## R32 Ni3S2(01-12) on C2/c ZrMo2O8(001)
r²SCAN+rVV10 results
remark: this method failed a lab check: work of separation
W_sep: 1.03 J m-2

## Fm-3m Ag(110) on I41/amd ThCl4(101)
r²SCAN+rVV10 results
shortest distance across the interface: 2.82 Å
potential step due to the interface dipole: -0.0710 eV

## hexagonal MoSe₂ (0001)/monoclinic Ta₂O₅ (100) heterojunction
r²SCAN+rVV10 with HSE06 band edges results
valence-band edge of the film above that of the substrate: 3.47 eV
conduction-band edge of the film above that of the substrate: 0.188 eV

## P63mc BeO(10-10) on Pnma SrCaSn(001)
r²SCAN+rVV10 results
W_sep: 1.03 J m-2
shortest distance across the interface: 2.51 Å
potential step due to the interface dipole: 0.248 eV